## Ca3NiIn3Ge2 (#189)
r2SCAN meta-GGA results
average Bader volume of Ca: 14.1 Å3
average Bader volume of Ni: 20.3 Å3
average Bader volume of In: 25.5 Å3
average Bader volume of Ge: 31.0 Å3

## Tl3ScPu2S6 (#12)
r2SCAN+rVV10 results
net magnetic moment μ: 0.00 Bohr magnetons per atom

## FeRh5Ga2 (#139)
r2SCAN meta-GGA results
intraband plasma frequency: 3.96 eV
rms electron group velocity at E_F: 3.48 ×10⁵ m/s
ρ_0 × λ: 13.7 ×10⁻¹⁶ Ω m²
minimum plasma energy ħω_p: 3.91 eV
maximum Drude plasma frequency: 4.05 eV
ρ_0λ along the best axis: 13.3 ×10⁻¹⁶ Ω m²

## MoSeS (#187)
r2SCAN+rVV10 results
Mo 4d electron count per atom (filled states): 5.2
VBM-referenced center of mass of the occupied Mo 4d partial DOS: -3.32 eV
Se 4p electron count per atom (filled states): 4.2
VBM-referenced center of mass of the occupied Se 4p partial DOS: -3.38 eV
S 3p electron count per atom (filled states): 4.3
VBM-referenced center of mass of the occupied S 3p partial DOS: -4.05 eV